Simulation summary

At the HSE06 level, K2MgTe2 in Ibam, No. 72 shows a calculated smallest direct gap of 3.33 eV and a calculated band gap in the presence of spin-orbit coupling of 3.07 eV.
At the DD-RSH-CAM with spin-orbit coupling level, Ba2S3 in P21/c shows a calculated DD-RSH-CAM minimum direct gap minus fundamental gap of 0.00 eV.
At the r²SCAN level, Ni2ZrGe in Pnma, No. 62 shows a calculated bandgap of 0.00 eV.
According to r²SCAN, ZnCr2Te4 in Fd-3m, No. 227 has a visible light transmission (VLT) at 10 nm film thickness of 35 %, a localised surface plasmon Q factor (−ε1/ε2) for 532 nm light of 0.00, a reflectance R at λ = 532 nm of 40 % and a difference in reflectivity between polarization directions at a wavelength of 532 nm of 0 points.
At the r²SCAN level, Ce5Zr3O16 in C222, No. 21 shows a mass density of 6.67 g/cm^3, an energy relative to the most stable decomposition products of 42 meV per atom and an atomisation energy per atom of 7.12 eV atom⁻¹.
At the r²SCAN level, AcIr2Ge2 in P4/nmm, No. 129 shows an electrical resistivity due to phonon scattering at room temperature in the direction of highest conductivity, calculated with r²SCAN of 37.35 micro-ohm cm.
According to r²SCAN, the (12-32) facet of Ag3Al in R3, No. 146 has a γ_surf of 1.16 J/m^2.
At the r²SCAN level, CsGdZnO3 in Cmcm shows a largest site-resolved magnetic moment of 6.86 μ_B, a magnetic polarization J of 0.00 T and a ferromagnetic stabilization energy relative to the lowest competing magnetic order of -3 meV per magnetic atom.
According to r2SCAN+rVV10, the (110) facet of Cs2Rb2O in Pbam, No. 55 has a γ_surf of 0.13 J/m^2.
At the r²SCAN level, the (111) surface of YPb3 in Pm-3m shows a γ_surf of 0.41 J/m^2.
At the r2SCAN+rVV10 level, Mg(ClO4)2 in P21/c, No. 14 shows a mass density of 2.70 g/cm^3, an energy relative to the most stable decomposition products of 66 meV per atom and an atomisation energy per atom of 3.07 eV atom⁻¹. Measurements on it find a density of 2.6 g/cm³ (anhydrous).
At the r2SCAN+rVV10 level, LiCl in P63mc shows a bulk modulus B0 of 28 GPa. In experiments on LiCl (Fm-3m), the bulk modulus is 29.9 GPa (ultrasonic).
According to r²SCAN, the (11-1) facet of Cd2Ge2AsP3 in C2, No. 5 has a γ_surf of 0.68 J/m^2.
According to r2SCAN, at 300 K with vibrations, Hf3BN2 in Immm, No. 71 has a phonon-corrected volume V at room temperature from the r2SCAN meta-GGA of 12.45 Å^3/atom.
At the r²SCAN level, MgZnO2 in Pmc21 shows an optical dielectric constant calculated with r2SCAN of 3.39.
At the r2SCAN+rVV10 level, BiGe2Te4 in Cmcm, No. 63 shows a mass density of 7.09 g/cm^3, an energy relative to the most stable decomposition products of 127 meV per atom, an atomisation energy per atom of 2.98 eV atom⁻¹ and a D(EF) of 0.56 per eV per atom.
According to the bands' velocities (r2SCAN, with PBEsol's spin-orbit correction), Sr5Al5Sn in P-6m2, No. 187 has an unscreened plasma frequency ωp from the r²SCAN functional of 2.51 eV.
According to DD-RSH-CAM with spin-orbit coupling, HgBeS2 in I-42d, No. 122 has a calculated bandgap of 2.87 eV.
According to r²SCAN, Cd3BeS4 in I-42m, No. 121 has a mass density of 4.47 g/cm^3, an energy relative to the most stable decomposition products of 31 meV per atom and an atomisation energy per atom of 3.23 eV atom⁻¹.
According to r²SCAN, the (100) facet of Sn2SeS in P21/m, No. 11 has a γ_surf of 0.06 J/m^2.
At the r²SCAN level, RbC6 in P63/mmc, No. 194 shows a bulk modulus B0 of 111 GPa.
At the r2SCAN, from the optical spectrum level, Sr3Pd2Au3 in P-62m, No. 189 shows a free-carrier plasma frequency ωp of 4.44 eV.
At the r²SCAN level, the (10-13) facet of MoIr3 in P63/mmc, No. 194 shows a γ_surf of 3.08 J/m^2.
At the HSE06 level, Al2Te2Se in Imm2, No. 44 shows a calculated bandgap of 2.71 eV.
At the r²SCAN level, the (001) surface of Sr3Zn4 in Immm shows a γ_surf of 0.36 J/m^2.
According to r²SCAN, the (100) facet of PaSc3Os4 in P4/mmm, No. 123 has a γ_surf of 2.14 J/m^2.
At the r²SCAN level, Sc2GaSn3 in I41/amd shows a shear modulus μ of 46 GPa and a Young modulus of 113 GPa.
According to Boltzmann equation in r2SCAN+rVV10, EuCd2I6 in R-3m, No. 166 (remark: without scattering by spins) has a mean phonon thermal conductivity κph at room temperature calculated using r2SCAN with van der Waals corrections of 0.80 W/mK.
At the r²SCAN level, the (021) surface of MnFe4Ga in P-1 shows an E_vac − EF of 4.58 eV.
According to revTPSS, purple plague (AuAl2) in Fm-3m has a formation enthalpy of -0.34 eV atom⁻¹. Experimentally, AuAl2 (Fm-3m) has a formation enthalpy of -30.2 kcal/mol (298 K).
At the r2SCAN's bands fitted to HSE06's (with spin-orbit coupling) level, Cd4Te2SeS in I-42m, No. 121 shows a band-gap energy of the bands employed, from HSE06 with spin-orbit coupling (SOC) of 1.16 eV.
At the r²SCAN level, Ca4ZnO5 in I4, No. 79 shows a mass density of 3.91 g/cm^3, an energy relative to the most stable decomposition products of 60 meV per atom and an atomisation energy per atom of 5.24 eV atom⁻¹.